Simulation summary

compound  space group  method  remark  magnetic moment per atom [μ_B/atom]
trigonal Cr1 Cs1 H6 Mg1 Rb1  P3m1  r²SCAN  -  0.20
rhombohedral manganese nickel selenide (Mn3NiSe6)  R-3  HSE06  doubtful  0.90